{"formula": "SiOCH model surface of methylated a-SiO2 (2.8 Si-CH3/nm², 1.4 OH/nm²)", "case": "reaction [C2H3O2]* + Ru(EtCp)(dmpd) → dmpd* + [C2H3O2]Ru(EtCp) (Ru(EtCp)(dmpd) = (2,4-dimethylpentadienyl)(ethylcyclopentadienyl)ruthenium) at a full inhibitor layer of acetic acid (bound by AcOH + OH* → C2H3O2* + H2O; 0.7 per nm²), supercell area 1.45 nm², p_gas = 10 Pa", "xc": "transition-state theory on r²SCAN+rVV10", "remark": "not checked against measurements; a higher saddle may lie on the way; from a constrained structure, not a true saddle; one patch of a glass that a learned potential made; the slab may have a lower form; with estimated vibrations", "log10 of the pre-exponential factor for the reaction from the adsorbed state in s⁻¹ at 250 °C": 13.1, "log10 of the rate constant from the adsorbed state in s⁻¹ at 250 °C": -25.5}
{"formula": "β-Si3N4", "sg": "P63/m", "case": "antimony replacing nitrogen, N site with Si coordination number 3 and average bond distance 1.74 Å, supercell moment 1 μB for charge +1, 0 μB for charge 0", "xc": "HISS", "remark": "it has rearranged away from the named sites; one charge is never the lowest (negative U); such values missed their lab check", "vertical emission energy for recombination of a conduction band electron with the defect in charge state +1 [eV]": 3.03, "vertical optical ionization energy, electron to the conduction band, initial charge state 0 [eV]": 5.67, "classical (Franck-Condon) emission energy for radiative hole capture at charge 0 [eV]": 0.96, "vertical valence-band-to-defect transition energy, initial charge +1 [eV]": 3.59}
{"formula": "amorphous multicomponent oxide with In, Ga and Zn cations in a mole ratio of 5:1:3", "case": "Zn atom (neighbours O at 1.82, 1.84 and 1.99 Å; nearest metal Ga at 2.78 Å; 2.66 Å from the defect) at an O vacancy (charge +2; the missing O was bonded to 1 Ga and 2 Zn; nearest metals Zn at 2.4 Å, Ga at 2.5 Å, Zn at 2.7 Å, Zn at 3.0 Å and Zn at 3.4 Å)", "xc": "DFT (r2SCAN)", "remark": "such values missed their lab check; a learned potential made the glass; includes a lasting rearrangement of the glass", "⁶⁷Zn quadrupole coupling constant (C_Q) [MHz]": 49.3, "asymmetry parameter of the nuclear quadrupole interaction": 0.82}
{"formula": "L12 NbZn3", "sg": "Pm-3m", "case": "r²SCAN geometry", "xc": "HSE06 + Boltzmann transport with a constant relaxation time", "remark": "the same calculation in r2SCAN missed its lab check on Hall coefficients for a constant mean free path; the mean Hall coefficient's sign depends on the scattering that is assumed", "ordinary Hall coefficient R_0 in the weak-field limit at 295 K (negative for electron-like carriers) [×10⁻¹⁰ m³/C]": -2.00}
{"formula": "gas-phase dissociative ionization e⁻ + CuCp(PMe3) → Cu(PMe3)⁺ + Cp + 2 e⁻", "xc": "B2GP-PLYP-D3(BJ)//ωB97X-D3(BJ)", "remark": "not checked against measurements", "thermodynamic threshold energy at 0 K [eV]": 8.98}
{"formula": "a 5-atom Mo cluster on Si(111), with one CH3 on each top Si atom", "case": "lowest form found, unreacted with the surface", "xc": "r²SCAN+rVV10", "remark": "this method missed its lab check; an atom lies within the surface; may include a change of the surface itself; includes the cost of raising sunken adatoms to the surface; rests on an intact structure that is metastable against reacting with the surface", "detachment energy of one atom to an isolated adatom [eV]": 1.88}
{"formula": "Hf0.5Zr0.5O2 (polar orthorhombic Pca2₁) doped with Zn on 6.25% of the cation sublattice and charge-balanced by vacancies on 3.12% of O sites", "case": "stress-free, Hf15Zr15Zn2O62 SQS supercell, one configuration", "xc": "r²SCAN+rVV10", "effective CN of Zn": 4.8, "average length of bonds to Zn [angstrom]": 2.065, "effective CN of Hf": 6.6, "average length of bonds to Hf [angstrom]": 2.123, "effective CN of Zr": 6.6, "average length of bonds to Zr [angstrom]": 2.141}
{"formula": "gaseous W(O)Me2⁻", "case": "anion of: dimethyloxotungsten", "xc": "ωB97M-V//ωB97X-D3(BJ)", "ground-state spin multiplicity (2S + 1)": 2}
{"formula": "an O vacancy with added 2 H near the interface of amorphous SiO2 on amorphous InGaZnO4", "case": "2.2 Å into the amorphous InGaZnO4 from interface 1", "xc": "TASK", "remark": "one site in one model; shallow levels aren't counted; the passivant doesn't stay bonded at the defect; includes a wider rearrangement of the stack", "stable charge state at the a-InGaZnO4 VBM [e]": 4, "equilibrium defect charge in the n-type limit, E_F = E_C of amorphous InGaZnO4 [e]": 2}
{"formula": "gas-phase dissociative ionization e⁻ + RhCp(OH2) → RhCp⁺ + H2O + 2 e⁻", "xc": "B2GP-PLYP-D3(BJ)//ωB97X-D3(BJ)", "remark": "not checked against measurements", "thermodynamic threshold energy at 0 K [eV]": 7.00}
{"formula": "bare In0.5Ga0.5As(110) with adsorbed AlMe2Cl", "case": "non-dissociative adsorption, θ = 0.69 nm⁻²", "xc": "rev-vdW-DF2//r²SCAN+rVV10", "remark": "the same calculation in r2SCAN+rVV10 missed its lab check; the alloy is an ordered stand-in", "adsorption energy referenced to half a gas-phase [AlMe2Cl]2 molecule [eV]": -0.77}
{"formula": "H interstitial in amorphous In-Ga-O (In:Ga = 3:1)", "case": "number of atoms: 180, sample index: 3, Fermi level: CBM, reference: ½H2", "xc": "DFT (r2SCAN)", "remark": "a learned potential made the glass; the activation energy is too high, to judge by measurements", "sum of the lowest formation energy and the long-range migration barrier, charge +1 [eV]": -0.27}
{"formula": "gaseous SCl⁺", "case": "triplet, cation of: sulfur monochloride", "xc": "B2GP-PLYP-D3(BJ)//ωB97X-D3(BJ)", "remark": "the singlet is spin-contaminated, so the true gap is probably about twice this", "electronic energy of the singlet state with respect to the triplet state [eV]": 0.35}
{"formula": "free-standing TiS3 monolayer with Hf at the Ti site", "xc": "rev-vdW-DF2", "remark": "a lower bound, as the guest's own compounds aren't counted; not checked against measurements", "E^f[D^0] at the Ti-rich limit, with hcp Hf as the Hf reservoir [eV]": -0.68, "E^f[D^0] at the S-rich limit, with hcp Hf as the Hf reservoir [eV]": -4.84}
{"formula": "clean Mo(110) vs. amorphous SiO2 with 4.1 OH/nm²", "case": "initial uptake of MoO2Cl2 after the inhibitor (dimethylamino)trimethylsilane (100 Pa; a layer with a one-molecule gap in each cell wherever it stays), precursor partial pressure 10 Pa", "xc": "transition-state theory on optB88-vdW//r²SCAN+rVV10 (no better than guessing on published processes)", "remark": "r2SCAN+rVV10 missed its lab check on sticking probabilities; first steps on ideal surfaces, not a film's selectivity; one patch of a glass that a learned potential made; the slab has a lower form; this approach missed its lab check on selectivity; uptake on Mo(110) may be too high", "log10 of the ratio of the uptake rate on Mo(110) to that on SiO2 at 250 °C": 6.1}
{"formula": "amorphous InGaZnO4 with a surface OH density of 6.9 nm⁻²", "case": "Si atom (bonded to H and 3 Cl, and to O of the surface) of intact adsorbed SiHCl3, coverage 0.86 × 10¹⁴ cm⁻²", "xc": "r²SCAN+rVV10", "remark": "one small patch, and a learned potential made the glass; the surface is metastable, as it has a lower form; at best metastable, as a reacted form is lower; a bond of the surface opens", "length of the Si–H bond [angstrom]": 1.63, "length of the shortest silicon–chlorine bond [angstrom]": 2.13, "distance from Si to its farthest bonded Cl neighbor [angstrom]": 2.15, "Si–O bond length to the surface [angstrom]": 1.62, "height along the surface normal, measured from the adsorbate-free slab's topmost heavy atom [angstrom]": -0.5}